First-principles data

La5Ni2Ge (I4/mcm) / DFT (r2SCAN) / elastic shear modulus: 12.7 GPa / E-modulus: 35.1 GPa / Poisson coefficient: 0.39 / mass density: 6.89 g cm⁻³ / K: 51.7 GPa / universal elastic anisotropy index: 0.63
trigonal Ru3ScZr2 (P-3m1) / DFT (r2SCAN) / absorption cross section per particle volume (C_abs/V) for a small sphere immersed in water, 400 to 700 nm: 11 μm²/μm³ / absorption cross section per particle volume (C_abs/V) for a small sphere immersed in water, 700 to 1350 nm: 5.0 μm²/μm³